We ran r2SCAN (VASP) on Sb_Si at the (111) CTB in Si (silicon) (Fd3̄m, #227) (charge +1) (remark: not checked against measurements) and found that its E_seg at the site nearest the fault plane, negative for binding is -0.050 eV. When the reaction Co(C5H5)(CO)* → Co(C5H5)* + CO* (further dissociation; following CoCp(CO)2 → Co(C5H5)(CO)* + CO*; the grafted Co is bonded to three Mo of the surface) on bare Mo(110) (1.12 nm² cell) is calculated with rev-vdW-DF2//r2SCAN+rVV10 (remark: not checked against measurements; its electronic state is in doubt), the reaction energy is 0.22 eV and the ΔEr to the product at the lowest-energy site found is 0.18 eV.